the gas-phase oxidative addition PtCl2(CO)2 + PH3 → PtH(PH2)Cl2(CO)2 | ωB97X-D3(BJ) | Hirshfeld charge on the Pt in the product: 0.36 e